Simulation summary

| Formula | Case | Method | Remark | Lower limit of log10 of the uptake rate on TiSi2(001) over that on SiOCH at 250 °C | Lower limit of log10 of the uptake rate on TiSi2(001) over that on SiOCH at 350 °C | Upper bound of the log10 uptake-rate ratio of TiSi2(001) to SiOCH at 250 °C | Upper bound of the log10 uptake-rate ratio of TiSi2(001) to SiOCH at 350 °C |
|---|---|---|---|---|---|---|---|
| bare C54-TiSi2(001) versus methylated amorphous SiO2 (a model of SiOCH), with 2.8 Si-CH3 and 1.4 OH per nm² | initial uptake of tricarbonyl(trimethylenemethane)ruthenium after the inhibitor bis(dimethylamino)dimethylsilane (100 Pa; a layer with a one-molecule gap in each cell wherever it stays, which leaves SiOCH with none), precursor partial pressure 10 Pa | transition-state theory on r2SCAN+rVV10 (no better than guessing on published processes) | this method missed its lab check on sticking probabilities; first steps on ideal surfaces, not a film's selectivity; one patch of a glass that a learned potential made; the limits are for a further step that takes 1 s or no time; the slab has a lower form; the slab may have a lower form; this approach missed its lab check on selectivity; uptake on SiOCH may be too low; uptake on TiSi2(001) may be too high | 9.7 | 8.9 | 11.1 | 12.2 |